Calculated properties

| Compound | Symmetry | Functional | ρλ along the worst axis [×10⁻¹⁶ Ω m²] |
|---|---|---|---|
| Rh$_2$Co | P$\bar{3}$m1 | r²SCAN | 11.9 |
| AlZnAu$_4$ | C2/c | r²SCAN | 16.1 |
| B10 Nd2 Ni1 | Pbam | r²SCAN | 34.6 |
| CoGe (cobalt monogermanide) | C2/m | r²SCAN | 39.9 |